{"formula": "aqueous [RuO2F3(H2O)]⁻", "case": "octahedral, triplet", "xc": "B3LYP-D4/C-PCM with 12 explicit outer waters", "mean bond length from Ru to F [Å]": 1.960, "mean bond length from Ru to oxo [Å]": 1.712, "mean bond length from Ru to water [Å]": 2.219, "number of hydrogen bonds donated to the outer waters": 2, "number of hydrogen bonds accepted from the outer waters": 5}
{"formula": "clean Si(001)-2x1, rebonded SB-stepped", "case": "reaction AsH2C(CH3)3(g) → AsHC(CH3)3* + H* (dissociative adsorption) at two neighbouring rebonded atoms at a step's foot (bare Si and bare Si), 4.73 nm² simulation cell", "xc": "HSE06-D3(BJ)//r²SCAN+rVV10", "remark": "r2SCAN+rVV10 missed its lab check on barriers; other bonds change too; the steps were kept buckled, though a level form with spins is lower in some methods", "activation barrier (from the adsorbed state) [eV]": 0.31}
{"formula": "bulk InAs (F-43m) in which Zn substitutes for 6.25% of the In (N_Zn = 1.1×10²¹ cm⁻³)", "case": "periodically repeated neutral impurity, at the pure host's r2SCAN+rVV10 lattice constants, SOC not included", "xc": "DFT (r2SCAN)", "remark": "not checked against measurements", "band velocity relative to the undoped band's (corrected for the array's band folding, at the Fermi surface)": 0.99, "spectral weight kept by the unfolded band (at the Fermi surface) [%]": 95, "share of the band on Zn (at the Fermi surface) [%]": 3.0, "share of the band on the replaced atom before doping (at the Fermi surface) [%]": 1.7}
{"formula": "OH-terminated a-SiO2, 4.1 OH/nm²", "case": "etch step (*O)2SiF2 + H2O(g) → (*O)SiF2(OH) + *OH (H2O breaking the Si-O back bond; once the site has reacted with 1 HF), initial Si site coordination: 2 F at 1.57/1.58 Å + 2 O at 1.59/1.61 Å, A_cell = 1.45 nm²", "xc": "rev-vdW-DF2//r²SCAN+rVV10", "remark": "r2SCAN+rVV10 missed its lab check on barriers; one patch of a glass that a learned potential made; one site of one small amorphous model; the surface is metastable, as it has a lower form", "activation barrier (from the adsorbed state) [eV]": 1.21, "transition-state energy (relative to the separated reactants) [eV]": 0.54, "reverse barrier [eV]": 0.67}
{"formula": "elementary step AlH2Br* + * → AlHBr* + H* on Mo(110)", "xc": "rev-vdW-DF2", "remark": "this method missed its lab check", "activation barrier from the adsorbed reactant [eV]": 0.02, "energy of the transition state relative to the gas-phase reactant [eV]": -3.10}
{"formula": "gas-phase reaction TaEt2 → TaEt + Et", "xc": "PBE0-D3(BJ)", "Ta-C distance to the leaving ligand in the reactant [Å]": 2.020, "total Wiberg-Mayer bond order to the leaving ligand": 1.05, "relaxed force constant of the bond that breaks [N/m]": 191, "Bader charge on the leaving ligand in the reactant [e]": -0.51, "electronic dissociation energy to unrelaxed fragments [kJ/mol]": 353}
{"formula": "tetragonal moly disilicide", "sg": "I4/mmm, No. 139", "case": "titanium interstitial migration", "xc": "PBEsol on r²SCAN geometries", "remark": "not checked against measurements; may not be converged with the cell's size", "solution energy at the highest saddle (against bulk Ti) [eV]": 6.87}
{"formula": "an extra Pb atom in amorphous Si3N4", "case": "charge +2, mean over cells' lowest sites", "xc": "DFT (r2SCAN)", "remark": "this method missed its lab check; a learned potential made the glass; the guest binds to a flaw of the glass in some cells", "distance from Pb to its nearest atom [Å]": 2.33}
{"formula": "monoclinic zirconium(IV) oxide", "case": "copper at the zirconium position, charge-state-specific ground-state geometry", "xc": "DFT (r2SCAN)", "remark": "not checked against measurements", "relaxation volume (charge -2, Fermi level at the valence band top) [Å³]": 2.2, "relaxation volume (charge -2, Fermi level at the conduction band bottom) [Å³]": 2.0}
{"formula": "non-polar orthorhombic (Pbcn) HfO2 with Ba on 3.12% of the cation sites and compensating vacancies on 1.56% of the O sites", "case": "stress-free, one quasi-random Hf31BaO63 cell", "xc": "r²SCAN+rVV10", "mean Bader charge of Ba [e]": 1.55, "mean Bader charge of Hf [e]": 2.73, "mean Bader charge of O [e]": -1.37}
{"formula": "the gas-phase dissociative ionization e⁻ + Ag(CO) → Ag + CO⁺ + 2 e⁻", "xc": "r²SCAN-D4//ωB97X-D3(BJ)", "remark": "not checked against measurements", "thermochemical threshold energy at 0 K [eV]": 14.02}
{"formula": "gas-phase dissociative electron attachment e⁻ + BMe2(OtBu) → BMe2 + OtBu⁻", "xc": "ωB97M-V//ωB97X-D3(BJ)", "remark": "not checked against measurements", "thermochemical threshold energy at 0 K [eV]": 4.05}
{"formula": "cubic indium monoarsenide", "sg": "F-43m, No. 216", "case": "sulfur on an arsenic site at an antiphase domain boundary lying on (110), after a lateral shift from the ideal structure, charge state +1", "xc": "PBEsol on r²SCAN geometries", "remark": "not checked against measurements; the reference site may not be converged", "segregation energy (on the site nearest the fault plane, negative if bound) [eV]": 0.463, "segregation energy (on the lowest site near the fault, negative if bound) [eV]": -0.067}
{"formula": "single gas-phase pair of neutral Kr and Mo atoms", "case": "lowest-lying state found, classical elastic scattering, repulsive part of the interaction, Mo initially at rest, vs. Kr lab kinetic energy", "xc": "scalar-relativistic r²SCAN", "remark": "not checked against measurements", "nuclear stopping cross section (at 187 eV) [eV Å²]": 458, "nuclear stopping cross section (at 562 eV) [eV Å²]": 852, "nuclear stopping cross section (at 1873 eV) [eV Å²]": 1500, "nuclear stopping cross section (at 5620 eV) [eV Å²]": 2350}
{"formula": "clean (110) surface of RuAl", "case": "surface Al atom (bonded to 6 Ru and 3 Al, and to Cl of the adsorbate; level with the adsorbate-free surface's top heavy atom; one of 2 alike) beside reacted GeCl4 (split into ClGe (on Ru) and 3 × Cl (on Al and Ru)), coverage = 1.00/nm2", "xc": "RPBE ΔSCF on r²SCAN+rVV10 geometries", "remark": "its lab check passed, but had no case like this; other products may be lower", "core-level Al 2p3/2 binding-energy shift (relative to the substrate's own line) [eV]": 0.68}
{"formula": "gas-phase dissociative electron attachment e⁻ + TiCp2 → TiCp + Cp⁻", "xc": "r²SCAN-D4//ωB97X-D3(BJ)", "remark": "not checked against measurements; a ground state's spin is unsure", "thermochemical threshold energy at 0 K [eV]": 2.99}